DFT results

harmonic transition-state theory on r2SCAN+rVV10//rev-vdW-DF2 gives the reaction NiCp(NO)* → Ni(cyclo[CCHCHCHCH])(NO)* + H* on Ni-terminated δ-Ni2Si(100) (axes b < a < c) precovered with 5.7 CH3 per nm² (1.05 nm² surface supercell) (remark: the same calculation in rev-vdW-DF2 missed its lab check on clean surfaces' barriers; the layer rearranges into a higher form than its reference, and a lower one may exist; may be too fast, as any rise to the separated fragments isn't counted) a log10 k_fwd (s⁻¹) at 200 °C of -0.1, a log10 k_fwd (s⁻¹) at 300 °C of 2.4, a log10 k_fwd (s⁻¹) at 400 °C of 4.1 and a log10(sr) at 300 °C, with sr the reactive sticking coefficient without blocking by the layer of -0.5.
DD-r2SCAN predicts that the P-F pair (PSi–FO) in disilicon dinitride oxide (Si₂N₂O) in Cmc2₁ (most stable geometry for each charge state) (remark: not checked against measurements) has a (0/−2) level relative to the valence band maximum of 6.25 eV, a pressure coefficient of ε(0/-2) − EV of 33 meV/GPa and a pressure coefficient of EC − ε(0/-2) of 30 meV/GPa.
r2SCAN+rVV10 gives Fe at an interstitial site (Feᵢ) in 2H-molybdenum ditelluride (remark: a lower state may be missing) a no. of unpaired e⁻ (charge +1) of 3, a no. of unpaired e⁻ (charge 0) of 2, a no. of unpaired e⁻ (charge -1) of 3, an on-site magnetic moment of Fe in the +1 charge state, integrated over the PAW sphere of 2.29 Bohr magnetons, an on-site magnetic moment of Fe in the 0 charge state, integrated over the PAW sphere of 2.05 Bohr magnetons and an on-site magnetic moment of Fe in the -1 charge state, integrated over the PAW sphere of 2.15 Bohr magnetons.
optB88-vdW//rev-vdW-DF2 gives the reaction cyclo[C(CH3)CH2CH2CH2CH]* → cyclo[C(CH3)CH2CH2CHCH]* + H* on Al-terminated D023-ZrAl3(110) (remark: the same calculation in rev-vdW-DF2 missed its lab check) a forward barrier Ea,fwd, referenced to the adsorbed reactant of 1.13 eV and an Ea,app (from the gas-phase reactant) of 0.14 eV.